First-principles data

formula & space group & system & functional & remark & result & measured \\
\hline
β-quartz silica & - & uniaxial [11̄00] strain of -1.5% & PBE & - & effective mass of electrons 0.65 mₑ & SiO2 (amorphous): electron mass = 0.5 m_e (film, tunnelling effective mass, thermally grown thin oxide, Fowler-Nordheim tunnelling) \\
ordered Hf₀.₅Zr₀.₅O₂ & #115 & (001) biaxial strain, ε = +1.2% & MACE-MPA-0+D3(BJ) (machine-learned potential) & without LO-TO splitting & highest Γ-point phonon frequency 627 cm^-1 & - \\
ZrSiC₂ & #156 & P3m1 configuration, 12% heteroatomic pairs & WC & doubtful: it includes the strain energy of another functional's geometry & energy relative to the ordered P63mc structure -91.43 meV atom⁻¹ & - \\
K₂CuClBr₂ & #156 & - & PBE & - & atomic volume 28.9 Å^3/atom & - \\
SrNbSbS₆ & #149 & uniaxial [0001] strain of -1.5% & r²SCAN+rVV10+SOC & doubtful & density of states within about 0.2 eV of the Fermi energy 0.051 states/eV per atom & - \\
MoReS₄ & #187 & at p = 2 GPa & optB88-vdW & - & density of states within about 0.2 eV of the Fermi energy 0.522 states/eV per atom & - \\
ScSbSe₂Te & #160 & - & r²SCAN+rVV10 & - & reciprocal of the direction-averaged inverse hole effective mass 0.671 mₑ & - \\
AlB₇N₈ & #42 & at p = 0.5 GPa & r²SCAN+D3(BJ) & - & unit cell dimension a 5.170 Å; length of lattice vector b 12.75 Å; c-axis length 8.954 Å; ρ_calc 2.416 g/cm³; ⟨dNN⟩ 1.470 Å; minimum distance from Al to its nearest neighbors 1.650 Å & - \\
ordered LiTa₀.₅Nb₀.₅S₃ & #146 & - & MACE-MPA-0 (machine-learned potential) & without LO-TO splitting & highest Γ-point phonon frequency 432 cm^-1 & - \\
Zn₂MnGe₂ & #44 & - & PBEsol & - & atomic volume 16.7 Å^3/atom & - \\
Bi₂RuAlO₆ & #87 & - & r2SCAN & - & total magnetic moment per atom 0.10 μB/atom & - \\
GaBSb2 & P3m1 & - & RPBE & - & density of states within about 0.2 eV of the Fermi energy 0.087 states/eV per atom & - \\
Nb₆WC₂N₅ & #156 & (0001) biaxial strain, ε = +1.5% & PW91 & - & density of states within about 0.4 eV of the Fermi energy 0.306 states/eV per atom & - \\
mercury telluride (HgTe) & #154 & - & GW (G0W0@LDA) & - & calculated lowest direct bandgap 0.865 eV & HgTe (zincblende, F-43m): band gap = 0.0 eV (298 K, zero-gap, direct) \\
Na₂CoRe₂O₈ & #2 & - & PBE+U & - & unit cell dimension a 4.988 Å; length of lattice vector b 6.171 Å; c-axis length 6.637 Å & - \\
Rb₂OsCl₃Br₃ & #42 & - & PBEsol & - & atomic volume 28.7 Å^3/atom & - \\